Calculated properties

crystal  case  method  remark  result
amorphous Ga-Zn-O with Ga:Zn = 2:1  O atom (bonded to 3 Ga and 1 Zn at 1.90 to 2.24 Å), defect-free, quenched sample 3  r²SCAN with semicore states  such values missed their lab check; a learned potential made the glass  quadrupole coupling C_Q of ¹⁷O 3.69 MHz
amorphous In-Zn-O with In:Zn = 1:5  O atom (bonded to 4 Zn; 2.67 Å from the defect) at an O vacancy (charge +2; the missing O was bonded to 4 Zn; nearest metals Zn at 1.9 Å, Zn at 1.9 Å, Zn at 2.1 Å, Zn at 2.3 Å and Zn at 3.4 Å)  r²SCAN  such values missed their lab check; a learned potential made the glass; includes a lasting rearrangement of the glass; the sign means little, as η is near 1  quadrupole coupling C_Q of ¹⁷O 3.57 MHz; field-gradient asymmetry η 0.95
amorphous In-Ga-Zn oxide (In:Ga:Zn = 4:1:1)  O atom (bonded to 3 In and 1 Zn; 2.94 Å from the defect) at an O vacancy (charge +2; the missing O was bonded to 3 In and 2 Zn; nearest metals In at 2.3 Å, Zn at 2.5 Å, In at 2.5 Å, Zn at 2.5 Å and In at 2.6 Å)  HSE06 on r²SCAN geometries  such values missed their lab check; a learned potential made the glass; includes a lasting rearrangement of the glass  quadrupole coupling C_Q of ¹⁷O -2.57 MHz
amorphous multicomponent oxide with In, Ga and Zn cations in a mole ratio of 2:3:1  O atom (bonded to 1 In, 1 Ga and 1 Zn at 1.82 to 2.10 Å), defect-free, quenched sample 5  LAK on r²SCAN geometries  such values missed their lab check; a learned potential made the glass  quadrupole coupling C_Q of ¹⁷O 3.93 MHz
amorphous Ga-Zn oxide (Ga:Zn = 5:1)  O atom (bonded to 3 Ga at 1.81 to 1.99 Å), defect-free, quenched sample 8  LAK on r²SCAN geometries  such values missed their lab check; a learned potential made the glass  quadrupole coupling C_Q of ¹⁷O 4.05 MHz
amorphous multicomponent oxide with In, Ga and Zn cations in a mole ratio of 10:1:1  O atom (bonded to 2 In and 1 Ga at 1.87 to 2.51 Å), defect-free, quenched sample 6  r²SCAN with semicore states  such values missed their lab check; a learned potential made the glass  quadrupole coupling C_Q of ¹⁷O 4.17 MHz
amorphous Ga2O3  O atom (bonded to 3 Ga; 2.48 Å from the defect) at an O vacancy (charge +2; the missing O was bonded to 4 Ga; nearest metals Ga at 2.1 Å, Ga at 2.1 Å, Ga at 2.3 Å, Ga at 2.4 Å and Ga at 3.1 Å)  LAK on r²SCAN geometries  such values missed their lab check; a learned potential made the glass  quadrupole coupling C_Q of ¹⁷O 6.57 MHz
amorphous In-Ga-O with In:Ga = 1:1  O atom (bonded to 2 In and 1 Ga; 1.66 Å from the defect) at interstitial H (charge +1; as a hydroxyl; nearest metals In at 2.4 Å, Ga at 2.4 Å, Ga at 2.5 Å, In at 2.6 Å and In at 3.8 Å)  LAK on r²SCAN geometries  such values missed their lab check; a learned potential made the glass; the sign means little, as η is near 1  quadrupole coupling C_Q of ¹⁷O -3.82 MHz
amorphous Ga-Zn-O with Ga:Zn = 1:5  O atom (bonded to 4 Zn at 1.91 to 2.12 Å), defect-free, quenched sample 4  LAK on r²SCAN geometries  such values missed their lab check; a learned potential made the glass; the sign means little, as η is near 1  quadrupole coupling C_Q of ¹⁷O -1.56 MHz
amorphous In-Ga-O with In:Ga = 3:1  O atom (bonded to 3 In; 3.04 Å from the defect) at an O vacancy (charge 0; the missing O was bonded to 3 In; nearest metals In at 1.6 Å, In at 2.2 Å, In at 2.6 Å, In at 2.8 Å and Ga at 3.0 Å)  LAK on r²SCAN geometries  such values missed their lab check; a learned potential made the glass  quadrupole coupling C_Q of ¹⁷O 4.31 MHz
amorphous Ga-Zn oxide (Ga:Zn = 1:2)  O atom (bonded to 1 Ga and 3 Zn; 2.86 Å from the defect) at an O vacancy (charge 0; the missing O was bonded to 1 Ga and 2 Zn; nearest metals Ga at 1.5 Å, Zn at 1.5 Å, Zn at 1.9 Å, Ga at 3.0 Å and Zn at 3.3 Å)  LAK on r²SCAN geometries  such values missed their lab check; a learned potential made the glass  quadrupole coupling C_Q of ¹⁷O -1.99 MHz
amorphous In-Ga-Zn oxide (In:Ga:Zn = 1:4:1)  O atom (bonded to 2 Ga and 1 Zn; 3.08 Å from the defect) at interstitial H (charge +1; as a hydroxyl; nearest metals Ga at 2.3 Å, Ga at 2.6 Å, In at 2.7 Å, Zn at 3.0 Å and Ga at 3.2 Å)  r²SCAN  such values missed their lab check; a learned potential made the glass; the sign means little, as η is near 1  quadrupole coupling C_Q of ¹⁷O 4.76 MHz; field-gradient asymmetry η 0.95